{"formula": "Rb2TaNbN4", "sg": "#82", "xc": "an independent-particle absorption spectrum (r2SCAN+rVV10, shifted to HSE06's gap)", "birefringence (λ = 589 nm)": 0.002, "real refractive index (589 nm)": 2.48, "computed blueshift of the optical absorption onset from the electronic band gap [eV]": 0.11}
{"formula": "Au3Sc2InO6", "sg": "#193", "xc": "an independent-particle absorption spectrum (r2SCAN+rVV10, shifted to HSE06's gap)", "birefringence (λ = 589 nm)": 0.342, "real refractive index (589 nm)": 2.58, "computed blueshift of the optical absorption onset from the electronic band gap [eV]": 0.60}
{"formula": "Cs2NiAs2", "sg": "Cmcm", "xc": "an independent-particle absorption spectrum (r2SCAN+rVV10, shifted to HSE06's gap)", "birefringence (λ = 589 nm)": 1.270, "real refractive index (589 nm)": 3.69, "computed blueshift of the optical absorption onset from the electronic band gap [eV]": 0.20}
{"formula": "Ba2MgMoN4", "sg": "I-4", "xc": "an independent-particle absorption spectrum (r2SCAN, shifted to HSE06's gap)", "birefringence (λ = 589 nm)": 0.185, "real refractive index (589 nm)": 2.58, "computed blueshift of the optical absorption onset from the electronic band gap [eV]": 0.12}
{"formula": "Y6PdBr10", "sg": "P-1", "xc": "an independent-particle absorption spectrum (r2SCAN+rVV10, shifted to HSE06's gap)", "birefringence (λ = 589 nm)": 0.213, "real refractive index (589 nm)": 2.08, "computed blueshift of the optical absorption onset from the electronic band gap [eV]": 0.15}
{"formula": "Cs2SiAs2", "sg": "Ibam", "xc": "an independent-particle absorption spectrum (r2SCAN+rVV10, shifted to HSE06's gap)", "birefringence (λ = 589 nm)": 0.527, "real refractive index (589 nm)": 2.75, "computed blueshift of the optical absorption onset from the electronic band gap [eV]": 0.49}
{"formula": "MgTi2O2(AsO4)2", "sg": "P21/c", "xc": "an independent-particle absorption spectrum (r2SCAN, shifted to HSE06's gap)", "birefringence (λ = 589 nm)": 0.171, "real refractive index (589 nm)": 1.92, "computed blueshift of the optical absorption onset from the electronic band gap [eV]": 0.12}
{"formula": "InGa3TeSe3", "sg": "#160", "xc": "an independent-particle absorption spectrum (r2SCAN+rVV10, shifted to HSE06's gap)", "birefringence (λ = 589 nm)": 0.059, "real refractive index (589 nm)": 3.06, "computed blueshift of the optical absorption onset from the electronic band gap [eV]": 0.30}
{"formula": "caesium dibromochloride", "sg": "#26", "xc": "an independent-particle absorption spectrum (r2SCAN+rVV10, shifted to HSE06's gap)", "birefringence (λ = 589 nm)": 0.938, "real refractive index (589 nm)": 2.21, "computed blueshift of the optical absorption onset from the electronic band gap [eV]": 0.15}
{"formula": "InSn2Cl5", "sg": "I4/mcm", "xc": "an independent-particle absorption spectrum (r2SCAN+rVV10, shifted to HSE06's gap)", "birefringence (λ = 589 nm)": 0.094, "real refractive index (589 nm)": 2.36, "computed blueshift of the optical absorption onset from the electronic band gap [eV]": 0.16}
{"formula": "tricarbon tetranitride", "sg": "#187", "xc": "an independent-particle absorption spectrum (r2SCAN+rVV10, shifted to HSE06's gap)", "birefringence (λ = 589 nm)": 0.749, "real refractive index (589 nm)": 2.09, "computed blueshift of the optical absorption onset from the electronic band gap [eV]": 1.48}
{"formula": "antimony chloride oxide", "sg": "#14", "xc": "an independent-particle absorption spectrum (r2SCAN, shifted to HSE06's gap)", "birefringence (λ = 589 nm)": 0.081, "real refractive index (589 nm)": 2.09, "computed blueshift of the optical absorption onset from the electronic band gap [eV]": 0.21}
{"formula": "Ba3SnO3Te", "sg": "P63mc", "xc": "an independent-particle absorption spectrum (r2SCAN, shifted to HSE06's gap)", "birefringence (λ = 589 nm)": 0.002, "real refractive index (589 nm)": 2.34, "computed blueshift of the optical absorption onset from the electronic band gap [eV]": 0.40}
{"formula": "AgMoO2(AsO4)", "sg": "#19", "xc": "an independent-particle absorption spectrum (r2SCAN, shifted to HSE06's gap)", "birefringence (λ = 589 nm)": 0.129, "real refractive index (589 nm)": 2.18, "computed blueshift of the optical absorption onset from the electronic band gap [eV]": 0.06}
{"formula": "yttrium selenide fluoride", "sg": "#194", "xc": "an independent-particle absorption spectrum (r2SCAN, shifted to HSE06's gap)", "birefringence (λ = 589 nm)": 0.129, "real refractive index (589 nm)": 2.34, "computed blueshift of the optical absorption onset from the electronic band gap [eV]": 0.88}
{"formula": "Ba2GaSbS5", "sg": "Pnma", "xc": "an independent-particle absorption spectrum (r2SCAN+rVV10, shifted to HSE06's gap)", "birefringence (λ = 589 nm)": 0.122, "real refractive index (589 nm)": 2.57, "computed blueshift of the optical absorption onset from the electronic band gap [eV]": 0.10}
{"formula": "CuWO2(AsO4)", "sg": "#62", "xc": "an independent-particle absorption spectrum (r2SCAN, shifted to HSE06's gap)", "birefringence (λ = 589 nm)": 0.468, "real refractive index (589 nm)": 2.25, "computed blueshift of the optical absorption onset from the electronic band gap [eV]": 0.11}
{"formula": "tritin tetraoxide", "sg": "#14", "xc": "an independent-particle absorption spectrum (r2SCAN+rVV10, shifted to HSE06's gap)", "birefringence (λ = 589 nm)": 0.195, "real refractive index (589 nm)": 2.53, "computed blueshift of the optical absorption onset from the electronic band gap [eV]": 0.33}
{"formula": "B4P4N4Se3", "sg": "#143", "xc": "an independent-particle absorption spectrum (r2SCAN, shifted to HSE06's gap)", "birefringence (λ = 589 nm)": 0.037, "real refractive index (589 nm)": 1.95, "computed blueshift of the optical absorption onset from the electronic band gap [eV]": 0.05}
{"formula": "Li3TaSe4", "sg": "#215", "xc": "an independent-particle absorption spectrum (r2SCAN+rVV10, shifted to HSE06's gap)", "birefringence (λ = 589 nm)": 0.000, "real refractive index (589 nm)": 2.14, "computed blueshift of the optical absorption onset from the electronic band gap [eV]": 0.37}
{"formula": "Na2CaTeBr2", "sg": "#139", "xc": "an independent-particle absorption spectrum (r2SCAN+rVV10, shifted to HSE06's gap)", "birefringence (λ = 589 nm)": 0.142, "real refractive index (589 nm)": 2.04, "computed blueshift of the optical absorption onset from the electronic band gap [eV]": 0.01}
{"formula": "Rb2Te2", "sg": "#55", "xc": "an independent-particle absorption spectrum (r2SCAN+rVV10, shifted to HSE06's gap)", "birefringence (λ = 589 nm)": 1.577, "real refractive index (589 nm)": 3.03, "computed blueshift of the optical absorption onset from the electronic band gap [eV]": 0.59}
{"formula": "KScTe2", "sg": "R-3m", "case": "gap: own, wavelength: 589, thickness: 500", "xc": "r2SCAN+rVV10", "birefringence (λ = 589 nm)": 0.333}
{"formula": "K2CuGaP2", "sg": "Ibam", "xc": "an independent-particle absorption spectrum (r2SCAN+rVV10, shifted to HSE06's gap)", "birefringence (λ = 589 nm)": 0.608, "real refractive index (589 nm)": 3.37, "computed blueshift of the optical absorption onset from the electronic band gap [eV]": 0.97}
{"formula": "BaSrCu4O4", "sg": "#119", "xc": "an independent-particle absorption spectrum (r2SCAN, shifted to HSE06's gap)", "birefringence (λ = 589 nm)": 0.058, "real refractive index (589 nm)": 2.36, "computed blueshift of the optical absorption onset from the electronic band gap [eV]": 0.19}
{"formula": "InGa2Se3", "sg": "C2/m", "xc": "an independent-particle absorption spectrum (r2SCAN+rVV10, shifted to HSE06's gap)", "birefringence (λ = 589 nm)": 0.165, "real refractive index (589 nm)": 2.97, "computed blueshift of the optical absorption onset from the electronic band gap [eV]": 0.21}
{"formula": "CsBrCl4", "sg": "#2", "xc": "an independent-particle absorption spectrum (r2SCAN+rVV10, shifted to HSE06's gap)", "birefringence (λ = 589 nm)": 0.784, "real refractive index (589 nm)": 2.06, "computed blueshift of the optical absorption onset from the electronic band gap [eV]": 0.11}
{"formula": "MgZn3S4", "sg": "#215", "xc": "an independent-particle absorption spectrum (r2SCAN, shifted to HSE06's gap)", "birefringence (λ = 589 nm)": 0.000, "real refractive index (589 nm)": 2.28, "computed blueshift of the optical absorption onset from the electronic band gap [eV]": 0.02}
{"formula": "RbBr3", "sg": "Pnnm", "xc": "an independent-particle absorption spectrum (r2SCAN, shifted to HSE06's gap)", "birefringence (λ = 589 nm)": 0.713, "real refractive index (589 nm)": 2.09, "computed blueshift of the optical absorption onset from the electronic band gap [eV]": 0.19}
{"formula": "HgZnGeS4", "sg": "#82", "xc": "an independent-particle absorption spectrum (r2SCAN, shifted to HSE06's gap)", "birefringence (λ = 589 nm)": 0.058, "real refractive index (589 nm)": 2.58, "computed blueshift of the optical absorption onset from the electronic band gap [eV]": 0.04}
{"formula": "RbBrCl4", "sg": "#12", "xc": "an independent-particle absorption spectrum (r2SCAN+rVV10, shifted to HSE06's gap)", "birefringence (λ = 589 nm)": 0.776, "real refractive index (589 nm)": 2.02, "computed blueshift of the optical absorption onset from the electronic band gap [eV]": 0.29}
{"formula": "Ge2ICl3", "sg": "#11", "xc": "an independent-particle absorption spectrum (r2SCAN+rVV10, shifted to HSE06's gap)", "birefringence (λ = 589 nm)": 0.380, "real refractive index (589 nm)": 2.40, "computed blueshift of the optical absorption onset from the electronic band gap [eV]": 0.21}